First-principles data

Within HSE, Nb2Ru (I4/mmm) is found to have a Debye temperature Θ_D from the average sound velocity of 358.4 K. Within SOGGA, emplectite (CuBiS2) (-2.4% uniaxial strain along [001]) is found to have a computed band gap of 0.39 eV. Experimentally, unstrained CuBiS2 (Pnma) has a band gap of 1.65 eV (approximate value). Within r²SCAN+D3(BJ), PtPdTe3S (No. 156) (remark: without LO-TO splitting) is found to have a highest optical phonon frequency at Γ of 247 cm-1. Ti4NbCo (No. 123) was studied in mBEEF, where its computed band gap equals 0.00 eV. Within GGA-PBEsol, Ga4BAs4Sb (No. 160) is found to have a min. optical phonon freq. at Γ (imag. as negative) of 37.82 cm-1. Al2HfN (No. 71) was studied in GGA-PBEsol, where its average volume per atom equals 14.1 Å^3/atom. Within DD-r²SCANH, CdMgSSe (No. 160) (+1.5% biaxial strain in the (0001) plane) is found to have a computed band gap of 2.74 eV. Ir2CuZn (No. 99) was studied in r²SCAN, where its average volume per atom equals 13.4 Å^3/atom.